Simulation summary

## Ca2MgS3 (P-3m1), 300 K
r2SCAN results
cutoff frequency for 50% of the phonon heat transport: 124 cm-1
cutoff frequency for 90% of the phonon heat transport: 227 cm-1

## melilite-type Ba2ZnGe2O7, 600 K
r2SCAN results
cutoff frequency for 50% of the phonon heat transport: 39 cm-1
cutoff frequency for 90% of the phonon heat transport: 316 cm-1

## InRuO4 (P2/c), 300 K
r2SCAN results
cutoff frequency for 50% of the phonon heat transport: 73 cm-1
cutoff frequency for 90% of the phonon heat transport: 182 cm-1

## GaAlSe3 (Cc), 600 K
r2SCAN+rVV10 results
cutoff frequency for 50% of the phonon heat transport: 38 cm-1
cutoff frequency for 90% of the phonon heat transport: 83 cm-1

## fluorite-type AuAl2, 300 K
r2SCAN results
cutoff frequency for 50% of the phonon heat transport: 72 cm-1
cutoff frequency for 90% of the phonon heat transport: 243 cm-1

## Ag3TaSe3S (R3m), at 300 K
r2SCAN+rVV10 results
cutoff frequency for 50% of the phonon heat transport: 20 cm-1
cutoff frequency for 90% of the phonon heat transport: 45 cm-1

## orthorhombic SiSe2, 300 K
r2SCAN+rVV10 results
cutoff frequency for 50% of the phonon heat transport: 89 cm-1
cutoff frequency for 90% of the phonon heat transport: 197 cm-1

## AgGaSnSe4 (I-4), 600 K
r2SCAN+rVV10 results
cutoff frequency for 50% of the phonon heat transport: 23 cm-1
cutoff frequency for 90% of the phonon heat transport: 55 cm-1

## Th2N2Se (P-3m1), 600 K
r2SCAN results
cutoff frequency for 50% of the phonon heat transport: 73 cm-1
cutoff frequency for 90% of the phonon heat transport: 124 cm-1

## delafossite AgFeO2 (R-3m), 300 K
r2SCAN+U results
cutoff frequency for 50% of the phonon heat transport: 94 cm-1
cutoff frequency for 90% of the phonon heat transport: 229 cm-1

## LiInMo3O8 (P3m1), 300 K
r2SCAN+U results
cutoff frequency for 50% of the phonon heat transport: 84 cm-1
cutoff frequency for 90% of the phonon heat transport: 164 cm-1

## MnAl2Se3S (P1), 300 K
r2SCAN results
cutoff frequency for 50% of the phonon heat transport: 40 cm-1
cutoff frequency for 90% of the phonon heat transport: 80 cm-1

## Co2InSnO6 (R3), at 600 K
r2SCAN+U results
cutoff frequency for 50% of the phonon heat transport: 64 cm-1
cutoff frequency for 90% of the phonon heat transport: 136 cm-1

## BaTh(PO4)2 (C2/c), at 300 K
r2SCAN results
cutoff frequency for 50% of the phonon heat transport: 47 cm-1
cutoff frequency for 90% of the phonon heat transport: 249 cm-1

## ilmenite-type MgMnO3, 300 K
r2SCAN+U results
cutoff frequency for 50% of the phonon heat transport: 107 cm-1
cutoff frequency for 90% of the phonon heat transport: 277 cm-1

## Ba5Ir2O9 (P321), at 300 K
r2SCAN results
cutoff frequency for 50% of the phonon heat transport: 37 cm-1
cutoff frequency for 90% of the phonon heat transport: 159 cm-1

## Ca2Hf3S8 (C2/m), 600 K
r2SCAN results
cutoff frequency for 50% of the phonon heat transport: 35 cm-1
cutoff frequency for 90% of the phonon heat transport: 100 cm-1

## K2Sc2SnS6 (C2/m), 600 K
r2SCAN+rVV10 results
cutoff frequency for 50% of the phonon heat transport: 51 cm-1
cutoff frequency for 90% of the phonon heat transport: 222 cm-1

## VO2(M1), 300 K
r2SCAN+U results
cutoff frequency for 50% of the phonon heat transport: 128 cm-1
cutoff frequency for 90% of the phonon heat transport: 309 cm-1

## grattarolaite (Fe3O3(PO4)), 300 K
r2SCAN+U results
cutoff frequency for 50% of the phonon heat transport: 75 cm-1
cutoff frequency for 90% of the phonon heat transport: 206 cm-1

## AgGaSeS (I212121), at 300 K
r2SCAN results
cutoff frequency for 50% of the phonon heat transport: 43 cm-1
cutoff frequency for 90% of the phonon heat transport: 223 cm-1

## TiMnRhGe (F-43m), at 300 K
r2SCAN results
cutoff frequency for 50% of the phonon heat transport: 116 cm-1
cutoff frequency for 90% of the phonon heat transport: 238 cm-1

## spinel CuIn5S8, 600 K
r2SCAN results
cutoff frequency for 50% of the phonon heat transport: 31 cm-1
cutoff frequency for 90% of the phonon heat transport: 95 cm-1

## BaV3O8 (P-1), at 300 K
r2SCAN+U results
cutoff frequency for 50% of the phonon heat transport: 49 cm-1
cutoff frequency for 90% of the phonon heat transport: 316 cm-1

## MgCdSn2P4 (I-4), 300 K
r2SCAN+rVV10 results
cutoff frequency for 50% of the phonon heat transport: 39 cm-1
cutoff frequency for 90% of the phonon heat transport: 77 cm-1

## Na3MoO3F3 (R3), 300 K
r2SCAN results
cutoff frequency for 50% of the phonon heat transport: 55 cm-1
cutoff frequency for 90% of the phonon heat transport: 180 cm-1

## NiFeS4 (P2_1/c), 600 K
r2SCAN results
cutoff frequency for 50% of the phonon heat transport: 112 cm-1
cutoff frequency for 90% of the phonon heat transport: 257 cm-1

## Si(SeO3)2 (P2_1/c), 300 K
r2SCAN results
cutoff frequency for 50% of the phonon heat transport: 65 cm-1
cutoff frequency for 90% of the phonon heat transport: 169 cm-1

## InGaTeO6 (P-31c), 300 K
r2SCAN results
cutoff frequency for 50% of the phonon heat transport: 75 cm-1
cutoff frequency for 90% of the phonon heat transport: 174 cm-1

## Ca2GaVO6 (P2_1/c), 300 K
r2SCAN results
cutoff frequency for 50% of the phonon heat transport: 90 cm-1
cutoff frequency for 90% of the phonon heat transport: 255 cm-1

## BaIn2As2 (P2/m), 300 K
r2SCAN+rVV10 results
cutoff frequency for 50% of the phonon heat transport: 36 cm-1
cutoff frequency for 90% of the phonon heat transport: 83 cm-1

## NiMn4O8 (C2/m), at 300 K
r2SCAN+U results
cutoff frequency for 50% of the phonon heat transport: 83 cm-1
cutoff frequency for 90% of the phonon heat transport: 293 cm-1